First-principles data

compound & symmetry & case & functional & remark & segregation energy per Ga atom from the bulk to the relaxed fracture surface (negative for an embrittler) [eV] & relative change in relaxed cleavage energy compared with the pristine crystal [%] \\
\hline
Mo & Im-3m & cleavage through a sheet of Ga on Mo sites in the (100) plane, 2.52 Ga per nm² or 1 per 4 primitive cells of the plane, neutral cell, cut between atomic planes 1.58 Å apart & r2SCAN+rVV10 on r2SCAN geometries & the same calculation in r2SCAN missed its lab check; r2SCAN probably overstates the clean faces' magnetism & -1.86 & -10.0 \\